With LDA, we obtain for CdAl2SeTe3 (P1) (remark: doubtful) a mean electron mass of 0.20 m_e.

With LDA, we obtain for trigonal Pb4Cd2Se5Te (P-3m1) (remark: doubtful: the gap is so narrow that the bands may be inverted) a mean electron mass of 0.14 m_e.

Calculations on tetragonal Ca2TeH2 (I4/mmm) with r2SCAN yield a mean electron mass of 0.43 m_e.

Calculations on monoclinic ordered SrBr1.75Cl0.25 (Pm) with LDA yield a mean electron mass of 0.31 m_e.